The recoil ejection of O from the surface of α-quartz SiO2(0001) with 9.7 F per nm² (kick along the outward normal to the O atom, which has 2 O-Si bonds to the surface and lies 1.87 Å below the highest atom, 1.44 nm² cell at 0 K, one trajectory after a recoil of 12.62 eV) was studied in r2SCAN molecular dynamics, where its magnetic moment within the O's atomic spheres (at 4.5 fs) equals 0.00 μB, its magnetic moment within the O's atomic spheres (at 9.67 fs) equals 0.00 μB, its magnetic moment within the O's atomic spheres (at 16.24 fs) equals 0.44 μB, its magnetic moment within the O's atomic spheres (at 25.05 fs) equals 1.19 μB, its magnetic moment within the O's atomic spheres (at 34.27 fs) equals 1.31 μB and its magnetic moment within the O's atomic spheres (at 48.98 fs) equals 1.40 μB.
Within r2SCAN molecular dynamics, the recoil ejection of O from the surface of fluorinated monoclinic HfO2(001), with 7.6 bridging F per nm² (12.16 eV O recoil perpendicular to and away from the surface, site 1.71 Å below the outermost atom, 3 O–Hf surface bonds, cell area 1.06 nm², 0 K, one run) is found to have a magnetic moment within the O's atomic spheres (at 45.47 fs) of 1.21 μB, a magnetic moment within the O's atomic spheres (at 58.73 fs) of 1.33 μB and a magnetic moment within the O's atomic spheres (at 74.39 fs) of 1.40 μB.
Within r2SCAN molecular dynamics, the recoil ejection of O from the surface of bare anatase TiO2(101) (10.32 eV O recoil perpendicular to and away from the surface, site 0.64 Å below the outermost atom, 3 O–Ti surface bonds, cell area 1.16 nm², 0 K, one run) is found to have a magnetic moment within the O's atomic spheres (at 4.89 fs) of 0.00 μB, a magnetic moment within the O's atomic spheres (at 10.25 fs) of 0.00 μB, a magnetic moment within the O's atomic spheres (at 15.62 fs) of 0.00 μB, a magnetic moment within the O's atomic spheres (at 23.82 fs) of 1.03 μB, a magnetic moment within the O's atomic spheres (at 33.96 fs) of 1.19 μB and a magnetic moment within the O's atomic spheres (at 44.33 fs) of 1.29 μB.
Within r2SCAN molecular dynamics, the recoil ejection of O from the surface of initially bare W(110), then modified (added O: 1.2 per nm²) (kick along the outward normal to the O atom, which has 3 O-W bonds to the surface and is outermost, 0.85 nm² cell at 0 K, one trajectory after a recoil of 7.635 eV) is found to have a magnetic moment within the O's atomic spheres (at 5.82 fs) of 0.00 μB, a magnetic moment within the O's atomic spheres (at 12.95 fs) of 0.00 μB, a magnetic moment within the O's atomic spheres (at 23.22 fs) of 1.05 μB, a magnetic moment within the O's atomic spheres (at 34.91 fs) of 1.25 μB and a magnetic moment within the O's atomic spheres (at 52.47 fs) of 1.37 μB.
The recoil ejection of O from the surface of initially bare TiN(100), then modified (N replaced by 2 O: 5.6 per nm²) (11.93 eV O recoil perpendicular to and away from the surface, site 0.02 Å below the outermost atom, 2 O–Ti surface bonds, cell area 0.71 nm², 0 K, one run) was studied in r2SCAN molecular dynamics, where its magnetic moment within the O's atomic spheres (at 4.6 fs) equals 0.00 μB, its magnetic moment within the O's atomic spheres (at 9.68 fs) equals 0.00 μB, its magnetic moment within the O's atomic spheres (at 14.42 fs) equals 0.78 μB, its magnetic moment within the O's atomic spheres (at 20.62 fs) equals 0.86 μB, its magnetic moment within the O's atomic spheres (at 27.34 fs) equals 0.97 μB and its magnetic moment within the O's atomic spheres (at 34.65 fs) equals 1.08 μB.